Crystal, Space group, Method, Result
GaNi₂Si₃, C222₁, r2SCAN, interband ε2 (0.5 eV) 16; interband ε2 (0.75 eV) 30; interband ε2 (1 eV) 32; interband ε2 (1.25 eV) 24; interband ε2 (1.5 eV) 19; interband ε2 (2 eV) 18
Sn₂CuRhLa, P4/nmm, r2SCAN, interband ε2 (3 eV) 9.4; interband ε2 (5 eV) 8.0
CaCu9Al4, I4/mcm, r2SCAN, interband ε2 (0.5 eV) 149; interband ε2 (0.75 eV) 76; interband ε2 (1 eV) 41; interband ε2 (1.25 eV) 21; interband ε2 (1.5 eV) 13; interband ε2 (2 eV) 11
V6FeGa, Pm-3, r2SCAN, interband ε2 (3 eV) 20; interband ε2 (5 eV) 11
AuHfN, R-3m, r2SCAN, interband ε2 (3 eV) 10; interband ε2 (5 eV) 5.6
Pt₂MgY, P4/mmm, r2SCAN, interband ε2 (3 eV) 5.2; interband ε2 (5 eV) 7.6
Sc2HfCo, Pnma, r2SCAN, interband ε2 (0.5 eV) 48; interband ε2 (0.75 eV) 32; interband ε2 (1 eV) 30; interband ε2 (1.25 eV) 27; interband ε2 (1.5 eV) 27; interband ε2 (2 eV) 22
Pd₅Se, Cmmm, r2SCAN, interband ε2 (0.5 eV) 80; interband ε2 (0.75 eV) 63; interband ε2 (1 eV) 51; interband ε2 (1.25 eV) 42; interband ε2 (1.5 eV) 34; interband ε2 (2 eV) 21
InMgScY, F4̄3m, r2SCAN, interband ε2 (3 eV) 12; interband ε2 (5 eV) 7.3
Pd₂HfLa, R3̄m, r2SCAN, interband ε2 (0.5 eV) 48; interband ε2 (0.75 eV) 45; interband ε2 (1 eV) 28; interband ε2 (1.25 eV) 23; interband ε2 (1.5 eV) 26; interband ε2 (2 eV) 17
Sc2Pd5Pt, Pbam, r2SCAN, interband ε2 (0.5 eV) 19; interband ε2 (0.75 eV) 18; interband ε2 (1 eV) 8.3; interband ε2 (1.25 eV) 6.1; interband ε2 (1.5 eV) 13; interband ε2 (2 eV) 27
Sr2In3Ga, Cm, r2SCAN, interband ε2 (3 eV) 15; interband ε2 (5 eV) 3.7